Simulation summary

Tetrakis(dimethylamido)hafnium adsorbed on a full inhibitor layer of butyltrihydroxysilane (bound by Si(nBu)(OH)3 → SiC4H11O3* + ½ H2; 5.1 per nm²) on clean Ru(0001) (at a gas pressure of 10 Pa, in a 1.57 nm² simulation cell) was studied in transition-state theory on rev-vdW-DF2//r²SCAN+rVV10 (remark: not checked against measurements; with estimated vibrations), where its log10(equilibrium coverage) of the molecularly adsorbed species at 250 °C, as a fraction of sites and with reactions neglected equals -10.6.

MoO2Cl2 adsorbed on a full inhibitor layer of (dimethylamino)trimethylsilane (bound by SiMe3(NMe2) + F* → C2H6N* + SiC3H9F; 2.5 per nm²) on HfO$_2$ (amorphous, 6.7 surface F per nm²) (at a gas pressure of 10 Pa, in a 1.19 nm² simulation cell) was studied in transition-state theory on r²SCAN+rVV10 (remark: not checked against measurements; one patch of a glass that a learned potential made; the slab has a lower form; with estimated vibrations), where its log10(equilibrium coverage) of the molecularly adsorbed species at 400 °C, as a fraction of sites and with reactions neglected equals -4.2.

Within transition-state theory on rev-vdW-DF2//r²SCAN+rVV10, tricarbonyl(trimethylenemethane)ruthenium adsorbed on TiN(111), with a full layer of NH in the places of the next N (0.93 nm² cell, gas at 10 Pa) (remark: not checked against measurements) is found to have a log10(equilibrium coverage) of the molecularly adsorbed species at 250 °C, as a fraction of sites and with reactions neglected of -9.8.

Tetrakis(dimethylamido)hafnium adsorbed on a full inhibitor layer of 1-octanethiol (bound by OctSH → C8H17S* + ½ H2; 6.1 per nm²), less one molecule per cell, on clean W(110) (at a gas pressure of 10 Pa, in a 1.48 nm² simulation cell) was studied in transition-state theory on rev-vdW-DF2//r²SCAN+rVV10 (remark: not checked against measurements; with estimated vibrations), where its log10(equilibrium coverage) of the molecularly adsorbed species at 250 °C, as a fraction of sites and with reactions neglected equals -11.1.

H2 adsorbed on a full inhibitor layer of butylphosphonic acid (bound by BuPO3H2 + OH* → PC4H10O3* + H2O; 1.4 per nm²) on amorphous WO3 with 4.1 OH per nm² (a model of tungsten's native oxide) (1.46 nm² cell, gas at 10 Pa) was studied in transition-state theory on optB88-vdW//r²SCAN+rVV10 (remark: r2SCAN+rVV10 missed its lab check on layers' densities and losses; one patch of a glass that a learned potential made), where its log10(equilibrium coverage) of the molecularly adsorbed species at 250 °C, as a fraction of sites and with reactions neglected equals -7.8.

Within transition-state theory on optB88-vdW//r²SCAN+rVV10, Co(CO)3(NO) adsorbed on a full inhibitor layer of (dimethylamino)trimethylsilane (bound by SiMe3(NMe2) + H* → SiC3H9* + C2H7N; 2.8 per nm²), less one molecule per cell, on a-SiO$_2$ with an OH site density of 4.1 sites/nm² (at a gas pressure of 10 Pa, in a 1.45 nm² simulation cell) (remark: not checked against measurements; one patch of a glass that a learned potential made; the slab has a lower form; with estimated vibrations) is found to have a log10(equilibrium coverage) of the molecularly adsorbed species at 250 °C, as a fraction of sites and with reactions neglected of -6.6.

Bis(cyclopentadienyl)dimethylhafnium adsorbed on a full inhibitor layer of butanethiol (bound by BuSH → C4H9S* + ½ H2; 6.1 per nm²) on bare Cu(111) (1.48 nm² cell, gas at 10 Pa) was studied in transition-state theory on r²SCAN+rVV10 (remark: not checked against measurements; with estimated vibrations), where its log10(equilibrium coverage) of the molecularly adsorbed species at 250 °C, as a fraction of sites and with reactions neglected equals -10.6.

Mo(CO)6 adsorbed on a full inhibitor layer of HCOOH (bound by HCOOH → CHO2* + ½ H2; 7.2 per nm²), less one molecule per cell, on clean Mo(110) (at a gas pressure of 10 Pa, in a 1.54 nm² simulation cell) was studied in transition-state theory on rev-vdW-DF2//r²SCAN+rVV10 (remark: not checked against measurements; with estimated vibrations), where its log10(equilibrium coverage) of the molecularly adsorbed species at 250 °C, as a fraction of sites and with reactions neglected equals -9.0.

Bis(cyclopentadienyl)ruthenium adsorbed on 2×1 reconstruction of Si(100) with one NH$_2$ and one H coadsorbed on each dimer and NH$_2$ at the same end of every dimer in a row (at a gas pressure of 10 Pa, in a 1.18 nm² simulation cell) was studied in transition-state theory on r²SCAN+rVV10 (remark: not checked against measurements), where its log10(equilibrium coverage) of the molecularly adsorbed species at 250 °C, as a fraction of sites and with reactions neglected equals -6.8.